Simulation summary

Compound; Symmetry; Case; Theory; Remark; Result; lab value
Y3Pt2NiGa3; P-62m; -; rev-vdW-DF2; doubtful: it includes the strain energy of another functional's geometry; formation energy per atom -1.0 eV atom⁻¹; -
Ti3PtB4; Pmmm; -; r2SCAN+SOC; -; density of states within about 0.2 eV of the Fermi energy 0.311 states/eV per atom; -
Cd4SSe2Te; I-42m; on the lattice of Hg4SSe2Te; hybrid DFT (HSE06); -; calculated smallest direct gap 1.467 eV; -
Ra2LaPO6; Fm-3m; -; PET-MAD-S 1.6 (machine-learned potential); without LO-TO splitting; ω_max(Γ) 700 cm⁻¹; -
HgCd3SeTe3; P3m1; -; hybrid DFT (HSE06); -; "calculated smallest direct gap 0.708 eV; direction-averaged hole mass m_h (harmonic mean) 0.180 m_e"; -
BaMgCu2V2O8; P-3; -; r2SCAN+D3(BJ)-ATM; -; formation energy per atom -2.4 eV atom⁻¹; -
Ca4OS3; Pmn2_1; under +2.4% shear between [100] and [010]; DFT (r2SCAN); -; lowest zone-centre optic mode frequency (negative when imaginary) 44.17 cm⁻¹; -
Cd3ZnTe4; Amm2; -; hybrid DFT (HSE06); -; volume per atom 34 A^3/atom; -
NaHF; C2/m; -; DSH; -; calculated E_g 13.3 eV; -
Ge2BiSbSe5; Cm; -; DFT (PBEsol); -; volume per atom 26 A^3/atom; -
VSnS2Te2; P3m1; -; rVV10; -; volume per atom 25 A^3/atom; -
wurtzite BeO; P63mc; -; DFT (PBEsol); -; calculated E_g 7.6 eV; band gap = 10.6 eV